Task: estimate the r2SCAN+rVV10 result for the (001) surface of BaBe8As2P4 (Immm).
Answer: workfunction 1.97 eV

Task: estimate the r2SCAN+U result for monoclinic CaMnAlF$_7$ (P2/m, No. 10).
Answer: V/N 14.3 A^3/atom

Task: estimate the Boltzmann equation in r2SCAN+rVV10 result for monoclinic LiAg$_3$Si$_2$O$_6$ (C2/m, No. 12).
Answer: wave-like tunneling fraction of the lattice thermal conductivity at room temperature from r2SCAN with van der Waals corrections 2.00 %, lattice thermal conductivity anisotropy ratio κ$_{max}$/κ$_{min}$ at room temperature (BTE, r2SCAN) 1.70, smallest principal value of the lattice thermal conductivity tensor at room temperature from the Boltzmann transport equation with r²SCAN 23.76 W/mK, average frequency-normalised phonon broadening at room temperature from r2SCAN including dispersion interactions 1.2 % and orientation-averaged phonon thermal conductivity at room temperature from r²SCAN Boltzmann transport calculations 29.99 W/mK

Task: estimate the r2SCAN result for the (20-21) surface of YZr2B6 (P6/mmm).
Answer: workfunction 3.33 eV

Q: What does r2SCAN+U+rVV10 give for monoclinic La$_3$CuO$_6$ (P2/m, No. 10)?
A: The crystallographic density D$_x$ is 6.51 g/cm^3 and the energy relative to the most stable decomposition products is 10 meV atom⁻¹.

Task: estimate the r2SCAN result for rhombohedral Lu$_6$BeI$_{12}$ (R$\bar{3}$, No. 148).
Answer: calculated energy band gap 0.94 eV

Task: estimate the PBEsol result for cubic Ac$_3$ThBi$_4$ (Pm$\bar{3}$m, No. 221).
Answer: logarithmic average frequency of the Eliashberg function α²F(ω) with spin-orbit effects 8.6 meV and twice the first moment of the Eliashberg function α²F(ω) with SOC 21 meV²

Task: estimate the HSE06 result for orthorhombic MgInAl$_2$As$_3$Se (Pmm2, No. 25).
Answer: V/N 25.1 A^3/atom

Task: estimate the r2SCAN result for tetragonal Ti$_5$Sn$_2$H$_8$ (P4/mmm, No. 123).
Answer: formation energy per atom -0.47 eV per atom

Task: estimate the r2SCAN result for Y2NF3 (P-4m2).
Answer: net magnetization 0.00 μB per atom

Q: What does Boltzmann equation in r2SCAN, with Li's mass set to 108 give for tetragonal lithium aluminum disulfide (I$\bar{4}$2d, No. 122) (temperature: 300, mass of: Li, mass: 108.0)?
A: The orientation-averaged phonon thermal conductivity at room temperature from the Boltzmann transport equation using r²SCAN and a modified mass for one element is 6.45 W/mK, the largest eigenvalue of κ$_{lat}$ (r2SCAN, phonon BTE, T = 300 K, one element's mass altered) is 6.48 W/mK, the lattice thermal conductivity along the least conductive direction at room temperature (BTE, r2SCAN, one element's atomic mass modified) is 6.43 W/mK, the κ$_L$,max/κ$_L$,min at room temperature (r²SCAN, BTE, mass of one element modified) is 1.01, the mean phonon thermal conductivity of the isotopically pure crystal at room temperature from the Boltzmann transport equation in r2SCAN, with the mass of one element altered is 6.71 W/mK and the r²SCAN BTE mode-averaged phonon linewidth normalized by frequency at room temperature with mass substitution on one element is 1.79 %.

Task: estimate the r2SCAN+rVV10 result for rhombohedral InMoS$_2$ (R$\bar{3}$m, No. 166).
Answer: shear modulus μ 25.1 GPa and Young modulus 64.5 GPa

Q: What does r2SCAN give for Y3Cu2Al7 (R-3m)?
A: The V/N is 18.3 A^3/atom.

Task: estimate the Boltzmann equation in PET-MAD, on a structure that the potential relaxed and DFT didn't result for tetragonal AgLaPd$_2$O$_4$ (P4$_2$/mmc, No. 131) (temperature: 300).
Answer: off-diagonal fraction κ$_{OD}$/κ$_L$ at room temperature (phonon Boltzmann transport, MLFF) 8.57 %, 4ph share of the total scattering rate of heat-carrying phonons at room temperature (phonon BTE with an ML potential) 8.9 %, cutoff MFP giving half of the total lattice thermal conductivity at room temperature by the BTE with a machine-learned force field 10.9 nm, BTE-calculated a-axis lattice thermal conductivity κ$_L$ at room temperature using a machine learning potential (MLP) 1.97 W/mK, BTE-calculated LTC along the b axis at room temperature using a machine-learning force field (MLFF) 1.97 W/mK and phonon thermal conductivity along the c axis at room temperature from the BTE with an ML potential 6.51 W/mK

Q: What does HSE06 give for BiMg2AlTe2 (P3m1)?
A: The calculated smallest direct band-gap energy E$_g$,dir is 1.19 eV.

Q: What does Boltzmann equation in r2SCAN+U give for orthorhombic copper(II) tantalate (Pmmm, No. 47) (temperature: 300) (remark: without scattering by spins)?
A: The mean phonon thermal conductivity κ$_{ph}$ at room temperature calculated using r2SCAN with a Hubbard U correction is 9.29 W/mK.

Task: estimate the HSE06 result for tetragonal Al$_2$GeS (I$\bar{4}$2d, No. 122).
Answer: formation energy per atom -0.48 eV per atom

Q: What does r2SCAN give for tetragonal Co$_8$As (I4/mmm, No. 139)?
A: The largest local moment is 1.89 μ_B, the J$_s$ is 1.65 T, the absolute spin polarisation at the Fermi level is 63 % and the energy of the lowest non-ferromagnetic order relative to the ferromagnetic state is 160 meV per magnetic atom.

Q: What does r2SCAN give for Nb6AuIn (P4/mmm)?
A: The calculated energy band gap is 0.00 eV.

Q: What does r2SCAN give for a (3 1 0) slab of cubic La$_4$Si$_3$ (I$\bar{4}$3d, No. 220)?
A: The surface energy γ is 1.04 J/m².

Task: estimate the r2SCAN result for monoclinic CuAsTeSe (P2$_1$/c, No. 14).
Answer: K$_0$ 22 GPa

Q: What does r2SCAN+DMFT at 600 K with a fixed double counting give for orthorhombic LiFe$_2$Ru$_6$Al$_3$ (Immm, No. 71) (double counting: fixed, bands: r2scan, kelvin: 600)?
A: The relative change in ρ at one-tenth of the assumed scattering rate is 61 %.

Q: What does r2SCAN give for monoclinic Mg$_4$SiN$_4$ (P2$_1$/m, No. 11)?
A: The formation energy per atom is -0.97 eV per atom.

Q: What does HSE06 with spin-orbit coupling where it matters, over all directions give for trigonal Cd$_3$I$_5$Cl (P31m, No. 157)?
A: The effective mass of electrons is 0.61 m_e.